Benchmark for PrFeSi (P4/nmm)

### Lattice constant c
| source | value | notes |
|---|---|---|
| DFT (PBEsol) | 6.591 Å | calculated |
| lab | 6.927 Å | PbFCl type |

### Lattice constant a
| source | value | notes |
|---|---|---|
| DFT (PBEsol) | 3.987 Å | calculated |
| lab | 4.072 Å | PbFCl type |